Calculated properties

We ran optB88-vdW on a neutral S vacancy in a sheet of TaS₂ (36-atom cell) and found that its near-Fermi-level density of states (DOS, window half-width ≈ 0.4 eV) is 0.326 states/eV per atom.